At the r²SCAN level, a (001)-oriented surface of orthorhombic calcium platinum antimonide (CaPtSb) (Pnma, no. 62) (top layer PtSb, then Ca) shows a work function of 4.40 eV.
At the r2SCAN+rVV10 level, a (111)-oriented surface of orthorhombic calcium lanthanum antimonide (CaLaSb4) (Cmmm, no. 65) (top layer Sb, then Sb and CaLa) shows a work function of 4.25 eV.
According to r²SCAN, a cubic intermetallic ScCu4In(111) slab (F-43m, no. 216) (top layer 3 Cu, then In) has a work function of 4.33 eV.
According to r²SCAN, a (001)-oriented surface of tetragonal calcium platinum copper silicide (CaPtCuSi2) (I-4m2, no. 119) (top layer Ca, then Si) has a work function of 2.70 eV.